Simulation summary

r2SCAN+rVV10 gives BeThO3 (P21/m) an E<sub>f</sub> of -3.52 eV per atom. r²SCAN gives LiNpO<sub>4</sub> (R-3m) an E<sub>f</sub> of -2.46 eV per atom.